DFT results

- alpha-Al2O3 [R-3c, No. 167], point defect Pb_{Al}, charge 0, spin 1/2, about C3 symmetry, nucleus: O with 4 Al at 1.81 to 2.01 Å, 4.21 Å from the atom with the most spin, mean of 3 alike: HSE06 hybrid DFT ¹⁷O principal hyperfine coupling constant (smallest in magnitude) -4.60 MHz, intermediate-magnitude principal value of the ¹⁷O hyperfine tensor -4.68 MHz, ¹⁷O A-tensor eigenvalue of largest magnitude -8.92 MHz, core-polarization contribution to the ¹⁷O isotropic hyperfine coupling constant 0.98 MHz
- m-HfO2, S_{O}-Y_{Hf} pair, charge 0, spin 1/2, on the O site with 3 Hf at a mean 2.08 Å, about C1 symmetry, nucleus: O with 3 Hf at 2.08 to 2.15 Å, 2.56 Å from the atom with the most spin: HSE06 hybrid DFT (remark: this charge is never the stable one) ¹⁷O principal hyperfine coupling constant (smallest in magnitude) -2.44 MHz, intermediate-magnitude principal value of the ¹⁷O hyperfine tensor -2.67 MHz, ¹⁷O A-tensor eigenvalue of largest magnitude -19.0 MHz, core-polarization contribution to the ¹⁷O isotropic hyperfine coupling constant 4.31 MHz
- baddeleyite (ZrO2), La_{Zr}-H_{i} pair, charge +1, spin 1/2, about C1 symmetry, nucleus: O with 1 O at 2.10 Å and 4 Zr at 2.22 to 2.45 Å, 2.1 Å from the atom with the most spin: HSE06 hybrid DFT (remark: a lower, rearranged state exists) ¹⁷O principal hyperfine coupling constant (smallest in magnitude) -0.21 MHz, intermediate-magnitude principal value of the ¹⁷O hyperfine tensor -1.14 MHz, ¹⁷O A-tensor eigenvalue of largest magnitude -220 MHz, core-polarization contribution to the ¹⁷O isotropic hyperfine coupling constant 62.9 MHz